DFT results

Task: estimate the HSE06 result for Li<sub>2</sub>HfZrO<sub>2</sub>N<sub>2</sub> in P4/mmm.
Answer: calculated band gap E<sub>g</sub> 0.7 eV

Task: estimate the r2SCAN+rVV10 result for triclinic C2H8AgN2O4Re in P-1.
Answer: stiffness coefficient c<sub>45</sub> 1.5 GPa, stiffness coefficient c<sub>46</sub> 1.9 GPa and stiffness coefficient c<sub>56</sub> -1.0 GPa

Q: What does r2SCAN give for CaMg<sub>2</sub> in I4/mmm?
A: The (ρλ)_max (worst transport axis) is 14.5 ×10⁻¹⁶ Ω m².

Task: estimate the r2SCAN+rVV10 result for Rb4VSe4 in P42/nmc.
Answer: net spin moment 0.1 μB per atom

Task: estimate the r2SCAN+rVV10 result for C5H11NO5S in P-1.
Answer: calculated minimum vertical gap between the valence and conduction bands 5.79 eV

Q: What does r2SCAN give for Fe3SnGe2 in P6/mmm?
A: The lightness (L*) is 76, the CIE a* is 1, the color parameter b* is 1 and the chroma C* is 1.

Task: estimate the r2SCAN result for Cu<sub>6</sub>Zn<sub>5</sub>Ge in P2/m.
Answer: mean Bader charge on copper atoms -0.12 e, mean Bader charge on zinc atoms 0.18 e and mean Bader charge on germanium atoms -0.21 e

Task: estimate the r2SCAN result for La<sub>2</sub>Ni<sub>3</sub>CuSi<sub>4</sub> in P-4m2.
Answer: Cu 3d orbital occupancy per atom 9.6, occupied Cu 3d band centre relative to E<sub>F</sub> -3.57 eV, Si 3p orbital occupancy per atom 3.0 and occupied Si 3p band centre relative to E<sub>F</sub> -3.15 eV